compound  space group  case  method  remark  result
(110)-oriented Co₄HfMg surface  F4̄3m, No. 216  -  r2SCAN meta-GGA  -  surface energy 2.25 J/m²
(001)-oriented AgHgSr₂ surface  Amm2, No. 38  -  RPA, on RPBE's structures  relaxed again to a volume 11% larger than its try's  adsorption energy of CO in the RPA -0.15 eV
Ba₇O₄₈Ta₁₆V  P3̄1m, No. 162  -  r2SCANh  -  energy of formation -3.21 eV per atom
RbSH  I4/m  (110) surface  r2SCAN+rVV10  -  surface energy 0.26 J/m²
Ba₃Ir₂O₉  R3̄c, No. 167  -  r2SCAN meta-GGA  -  net moment 0.00 μB per atom
MgNi₃O₄  Pm3̄m, No. 221  -  r2SCAN+U  -  density 5.99 g/cm³; energy above competing phases -6 meV/atom
Pd5S2  C2/c  -  r2SCAN meta-GGA  -  bulk modulus 132 GPa
Ag₁₆Al₈AsGa₇S₃₂  I4̄, No. 82  -  r2SCANh  -  volume 21.5 Å³ per atom
AlMg₈O₃₂Sc₁₅  R3̄m, No. 166  compare: mixture  RPBE  -  volume in RPBE 12.36 Å³ per atom; formation energy in RPBE -3.075 eV per atom
IrPt₁₅Se₁₆  Fmmm, No. 69  -  HSE06 hybrid DFT  -  calculated band gap 0.91 eV
BiAuO2  P21/m  -  HSE06 hybrid DFT  -  calculated band gap 1.85 eV
α-La₂O₉W₂  -  -  DD-r2SCANH with spin-orbit coupling  -  excess of the least direct gap over the band gap by DD-r2SCANH 0.00 eV